Computed values

amorphous 1:4:1 indium-gallium-zinc oxide, O atom (of a hydroxyl; neighbours Ga at 1.93 Å (which has 4 O), Zn at 1.95 Å (4 O); H at 0.981 Å; 0.98 Å from the defect) at an O vacancy holding two H (charge +2; as one H on metal and a hydroxyl; the missing O was bonded to 2 Ga and 1 Zn; nearest metals Ga at 1.9 Å, Ga at 2.2 Å, Zn at 2.6 Å, Ga at 3.0 Å and Ga at 3.6 Å); r2SCAN meta-GGA (remark: such values missed their lab check; a learned potential made the glass; the sign means little, as η is near 1); ¹⁷O NMR quadrupolar coupling parameter C_Q 5.69 MHz; EFG tensor asymmetry 0.94
vitreous Y2O3, reaction Y-O + H2 → Y-H + H-O of one molecule with one Y-O bond, site: 2.49 Å Y–O bond (typical), attacked Y CN 5 (O), leaving O with 4 Y neighbours at 102°, 114° and 115° to the bond, end point of the reaction; r2SCAN+rVV10 (remark: a learned potential made the glass; other bonds change too; the molecule falls apart with no barrier); atoms-in-molecules (AIM) charge on the Y undergoing attack 2.15 e; net atomic charge of the leaving O from Bader analysis -1.40 e; Bader charge on the attacking H atom of the molecule -0.69 e; Bader charge q(H) of the transferred atom 0.59 e